Computed values

[PBEsol ΔSCF on r²SCAN+rVV10 geometries] adsorbate-free Co (0001) facet, Cl atom (bonded to W, and to 2 Co of the surface; one of 3 alike) of intact adsorbed WCl5, adsorbed at an areal density of 1.19/nm² (remark: its lab check passed, but had no case like this): core-level Cl 2p3/2 binding energy (from the Fermi level, calibrated to one measured line) = 199.08 eV
[PBEsol ΔSCF on r²SCAN+rVV10 geometries] p(2×2)-O/Ir(111) (0.25 ML, fcc hollow), Cl atom (bonded to Si, and to Ir of the surface) of intact adsorbed SiMe2Cl2, adsorbed at an areal density of 0.98/nm² (remark: its lab check passed, but had no case like this; at best metastable, as a reacted form is lower): core-level Cl 2p3/2 binding energy (from the Fermi level, calibrated to one measured line) = 199.27 eV
[PBEsol ΔSCF on r²SCAN+rVV10 geometries] β-Ga₂O₃ (010) surface without adsorbates, Cl atom (bonded to 2 Ga of the surface) of reacted TaCl5 (split into Cl4Ta (on Ga and O) and Cl (on Ga)), adsorbed at an areal density of 0.73/nm² (remark: its lab check passed, but had no case like this; the surface is metastable, as it has a lower form; other products may be lower): core-level Cl 2p3/2 binding energy (from the vacuum level of the adsorbate-free surface, calibrated to one measured line) = 205.49 eV
[HSE06 ΔSCF on r²SCAN+rVV10 geometries] bare Ge(100), with buckled dimers (p(2×2)), Cl atom (bonded to Si; Cl-Si 2.23 Å) of intact adsorbed Si2Cl6, coverage 0.78 per nm² (remark: its lab check passed, but had no case like this; at best metastable, as a reacted form is lower): core-level Cl 2p3/2 binding energy (from the vacuum level of the adsorbate-free surface, calibrated to one measured line) = 202.80 eV
[RPBE ΔSCF on r²SCAN+rVV10 geometries] bare Ta(110), Cl atom (in Cl3Ta; bonded to Ta) of reacted TaCl5 (split into Cl3Ta (on Ta) and 2 × Cl (on Ta)), coverage 0.81 per nm² (remark: its lab check passed, but had no case like this; other products may be lower): core-level Cl 2p3/2 binding energy (from the Fermi level, calibrated to one measured line) = 198.68 eV
[HSE06 ΔSCF on r²SCAN+rVV10 geometries] clean (001)-oriented monoclinic HfO₂ surface, Cl atom (bonded to Ti; one of 2 alike) of intact adsorbed TiCl4, adsorbed at an areal density of 0.95/nm² (remark: its lab check passed, but had no case like this; the surface is metastable, as it has a lower form; at best metastable, as a reacted form is lower): core-level Cl 2p3/2 binding energy (from the vacuum level of the adsorbate-free surface, calibrated to one measured line) = 204.52 eV
[r²SCAN ΔSCF on r²SCAN+rVV10 geometries] pristine TiN (100) facet, Cl atom (bonded to Ti of the surface; one of 2 alike) of the adsorbed product of the step TiCl3* → TiCl2* + Cl* (earlier: TiCl4 dissociates at its bond to Cl), adsorbed at an areal density of 0.86/nm² (remark: its lab check passed, but had no case like this; the product may have lower forms): core-level Cl 2p3/2 binding energy (from the Fermi level, calibrated to one measured line) = 197.94 eV
[HSE06 ΔSCF on r²SCAN+rVV10 geometries] OH-terminated α-Al₂O₃(0001) with terminal and bridging OH densities of 5.1 and 5.1 nm⁻², respectively, Cl atom (bonded to Al of the surface) of reacted BCl3 (split into BCl2 (on O) and Cl (on Al)), adsorbed at an areal density of 0.73/nm² (remark: its lab check passed, but had no case like this; other products may be lower): core-level Cl 2p3/2 binding energy (from the vacuum level of the adsorbate-free surface, calibrated to one measured line) = 204.51 eV